DFT results

With ωB97M-V//r²SCAN+rVV10, we obtain for the reaction O-H* + LaCp3 → O-La(C5H5)2* + CpH (LaCp3 = tris(cyclopentadienyl)lanthanum) at a full inhibitor layer of aniline (bound by aniline + OH* → C6H6N* + H2O; 4.2 per nm²), less one molecule per cell, on OH-terminated amorphous HfO2 (6.7 OH nm⁻²) (in-plane cell area 1.19 nm²) (remark: not checked against measurements; a surface atom is drawn up, over an unknown barrier; one patch of a glass that a learned potential made) a reaction energy from the separated reactants to the adsorbed products of 0.37 eV and a reaction energy between isolated reactants and isolated products of 0.34 eV.